DFT results

ZrCoNiZn [F-43m, #216]
functional: PBEsol
density of states N(E) averaged over approximately EF ± 0.2 eV: 0.828 states/eV per atom
average vF: 3.164 10⁵ m/s
elastic constant C11: 166.8 GPa
elastic constant C12: 172.2 GPa
elastic constant C44: 74.13 GPa

MoPt2Ag [P4/mmm, #123]
functional: PBEsol
cell volume per atom: 15.3 Å^3/atom

Ni2AuCu [P4mm], (110) surface, 3.8 Å film
functional: r2SCAN
remark: doubtful
net spin moment: 0.35 Bohr magnetons per atom

In4NP2As [Pmm2], neutral In vacancy (next to 2 As and 2 P), 32-atom cell, from the pure elements
functional: HSE06
remark: doubtful: it includes the strain energy of another functional's geometry
defect formation enthalpy ΔHf: 4.14 eV

Sb4SeTe5(100) surface [Imm2, #44], 8.7 Å film
functional: WC
density of states N(E) averaged over approximately EF ± 0.2 eV: 0.378 states/eV per atom

Hf5Al11 [P4mm, #99], Sn substitutional on Al (Sn_Al) (site 2 of 7), 1 in 22
functional: HSE06
density of states N(E) averaged over approximately EF ± 0.4 eV: 0.294 states/eV per atom

BaBi3(111) surface [Pm-3m, #221], 11.7 Å film
functional: r²SCAN+rVV10
density of states N(E) averaged over approximately EF ± 0.2 eV: 0.544 states/eV per atom

Ti2Sn3SSe9 [Cm, #8], 2D form, 1 layer
functional: PET-OMAD-S (machine-learned potential)
remark: doubtful: it includes the strain energy of another functional's geometry
formation energy: -0.59 eV/atom

Ga8TeSe6S [P3m1, #156], neutral vacancy on the Ga sublattice (V_Ga) (site 2 of 8), 48-atom cell, from the pure elements
functional: r²SCAN+D3(BJ)-ATM
remark: doubtful: it includes the strain energy of another functional's geometry
defect formation enthalpy ΔHf: 2.53 eV

Ba2SnBiO6 [Fm-3m]
functional: OFR2
density of states N(E) averaged over approximately EF ± 0.4 eV: 0.107 states/eV per atom

In3Ga2As3Sb2(100) surface [Imm2, #44], 6.5 Å film
functional: HSE06
theoretical energy gap: 0.51 eV

WCo3Al2(101) surface [P4/mmm, #123], 10.5 Å film
functional: PBEsol
⟨dNN⟩: 2.422 Å
film thickness (nucleus to nucleus): 9.689 Å
minimum nearest-neighbour distance: 2.368 Å